Computed values

formula	space group	system	functional	remark	result	measured
ZrPtS2Se2	P3m1	-	rev-vdW-DF2	-	mass density 6.295 g/cc; mean nearest-neighbour (NN) spacing 2.530 Å; unit-cell parameter a 3.677 Å; length of lattice vector c 11.45 Å; mean bond length between the Zr site and its 6 nearest neighbours 2.625 Å	-
ordered NiSe0.5Te0.5	-	free-standing 2D crystal	AM05	doubtful	E_vac − EF 4.8 eV	-
scandium orthoaluminate perovskite	Pnma	uniaxial strain ∥ [001]: +3%	PBEsol	-	longest Al–X distance (X = first-shell neighbor) 1.917 Å; average Poisson strain -0.752 %	-
low cristobalite (silicon(IV) oxide)	-	+2.25% [110]/[001] shear strain	PBEsol	-	me* 0.54 m0	SiO2 (amorphous): electron mass = 0.5 m_e (film, tunnelling effective mass, thermally grown thin oxide, Fowler-Nordheim tunnelling)